Simulation summary

At the PBEsol ΔSCF on r2SCAN+rVV10 geometries level, a surface Hf atom (bonded to 6 O; 1.7 Å below the adsorbate-free surface's top heavy atom) beside intact adsorbed Cl2 on aminated monoclinic HfO<sub>2</sub>(001) with 3.8 × 10¹⁴ cm⁻² bridging NH<sub>2</sub> and 3.8 × 10¹⁴ cm⁻² bridging OH (coverage 0.95 × 10¹⁴ cm⁻²) (remark: its lab check passed, but had no case like this; the surface is metastable, as it has a lower form; its calibration, in a metal, may not carry over; at best metastable, as a reacted form is lower; a bond of the surface opens; less sure for a transition metal in a compound) shows a Hf 4f7/2 core ionization energy (relative to the vacuum level of the surface with no adsorbate, calibrated using one experimental peak) of 20.50 eV.